Computed values

| Compound | Symmetry | Case | Theory | Remark | Result |
|---|---|---|---|---|---|
| SnTi₃ | Pm3̄m, No. 221 | substitutional vanadium impurity at the tin site, 1 out of 8 | PBEsol | - | electronic density of states near the Fermi level (within about 0.4 eV) 1.332 states/eV per atom |
| VCs₂OF₅(100) surface | I4mm, No. 107 | slab thickness = 6.2 Å | PBEsol | - | electron affinity (EA) 4.51 eV |
| Al₃Zn(110) surface | P4/mmm, No. 123 | slab thickness = 4.0 Å | rMS-RPBEl | doubtful: it includes the strain energy of another functional's geometry | surface energy per unit area 1.03 J/m² |
| Pd3Au3Ag | P63/m | (10-10) surface, 12.9 Å film | r²SCAN+SOC | - | electronic density of states near the Fermi level (within about 0.2 eV) 0.537 states/eV per atom |
| SnMg₂SrSi | I4mm, No. 107 | - | PBEsol | - | C33 86.53 GPa; C44 21.11 GPa; VRH Poisson's ratio 0.280; speed of sound (longitudinal, polycrystalline) 4.586 km/s; aggregate shear-wave velocity VS 2.536 km/s; θD^el 288.6 K |
| Sn₂CdTe₃ | I4/mmm, No. 139 | Vac(Sn)×, 30-atom host supercell, chemical potentials taken from the elemental phases | rev-vdW-DF2 | doubtful: it includes the strain energy of another functional's geometry | energy of formation 0.68 eV |
| Ag8In2Sn | P-1 | neutral In vacancy, 33-atom cell, from the pure elements | HSE06 | doubtful: it includes the strain energy of another functional's geometry | energy of formation 0.75 eV |
| ZnTi₂N MAX phase | - | C(N), 1 out of 8 | r²SCAN | - | ΔE_sub 1.81 eV |
| La6RuTe5 | C2/m | (010) surface, 13.4 Å film | r²SCAN | - | electronic density of states near the Fermi level (within about 0.2 eV) 0.760 states/eV per atom |
| ZnYPS | - | As(S) in a sheet, 1 out of 8 | r²SCAN | - | total spin magnetic moment of the cell 1 μ_B; max. atomic spin moment ms 0.480 μ_B |
| Pb₃Mg₂S₄Se | C2/m, No. 12 | Mg(Pb)× (next to 3 S and 3 Se), 30-atom host supercell, chemical potentials taken from the elemental phases | HSE06 | doubtful: it includes the strain energy of another functional's geometry | energy of formation -1.67 eV |
| Mo2CoB2 | Immm | (100) surface, 11.0 Å film | HSE06 | - | electronic density of states near the Fermi level (within about 0.2 eV) 0.448 states/eV per atom |
| CuCo₂Ru | I4̄m2, No. 119 | - | PBEsol | doubtful; without LO-TO splitting | ω_max(Γ) 280 cm^-1 |
| SnBa₂Te₃ | P3̄m1, No. 164 | - | PBEsol | - | bulk modulus 36 GPa |
| NiCN₂ | Cmcm, No. 63 | C(Ni)×, 32-atom host supercell, chemical potentials taken from the elemental phases | PET-OMat-S (machine-learned potential) | - | energy of formation 2.63 eV |
| PtTe₂ | P3̄m1, No. 164 | B(Pt), 1 out of 18 | HSE06 | - | electronic density of states near the Fermi level (within about 0.4 eV) 0.259 states/eV per atom |
| Al₅Co₄Ta(110) surface | P4/mmm, No. 123 | slab thickness = 6.0 Å | mBEEF | doubtful: it includes the strain energy of another functional's geometry | surface energy per unit area 2.49 J/m² |
| Ga₂Mn₂Se₅ | P3̄m1, No. 164 | sheet, 2 monolayers | MS0 | not the ground state | work function φ 3.98 eV |
| WLuO₄Cl | P1̄, No. 2 | - | HISS | - | calculated largest gap near EF 5.344 eV; calculated energy gap between occupied and unoccupied states 5.344 eV |
| L12 Cu₃Pd | - | As(Cu), 16.7% As-doped | LDA | - | electronic density of states near the Fermi level (within about 0.4 eV) 0.366 states/eV per atom |
| Mo₂Ta₃ | I4/mmm, No. 139 | - | HSE06 | - | calculated bandgap 0.00 eV |
| Ti7Bi | I4/mmm | Nb substituting for Ti (next to 4 Bi and 8 Ti), 1 in 28 | r²SCAN | - | lattice parameter a 4.088 Å; length of lattice vector c 17.38 Å; mean dopant-site bond length (CN = 12) 3.028 Å; relative change in mean atomic volume 0.119 % |
| InAlPt₅Pd | Immm, No. 71 | - | HSE06 | - | bulk modulus 222 GPa |
| ScHfN | P3m1 | - | PET-MAD-S 1.6 (machine-learned potential) | - | ΔHf -1.39 eV atom⁻¹ |
| In₃Au₄Pd₂(001) surface | C2/c, No. 15 | slab thickness = 10.2 Å | PBEsol | - | work function φ 4.69 eV |
| monoclinic WZnO₄ | - | Mn(W), 1 out of 4 | PBEsol | doubtful | calculated largest gap near EF 0.917 eV |
| GaNi₂AgF₈(100) surface | Cmmm, No. 65 | slab thickness = 10.0 Å | SevenNet-0 (machine-learned potential) | - | surface energy per unit area 0.49 J/m² |
| CdCl2-type NiO₂ | - | sheet, 4 monolayers | r²SCAN+D3(BJ) | - | cleavage energy Ecl 0.38 J/m² |
| Ti2Ru3Sb2 | R3m | (11-20) surface, 10.9 Å film | HSE06 | - | electron affinity (EA) 3.87 eV |
| MnCaCsCl₆(100) surface | C2, No. 5 | slab thickness = 10.4 Å | HSE12 | - | ionization potential 8.24 eV |
| NiCo₂Ru(112̄0) surface | P6̄m2, No. 187 | slab thickness = 6.4 Å | r²SCAN | - | mean nearest-neighbour distance 2.413 Å; separation of the film's two opposite outermost atomic planes 5.165 Å; shortest nearest-neighbor distance 2.355 Å |
| Sn₄InNi₂Y₄ | P1̄, No. 2 | Vac(Y)× (16-fold site), 33-atom host supercell, chemical potentials taken from the elemental phases | PBEsol | - | energy of formation 3.25 eV |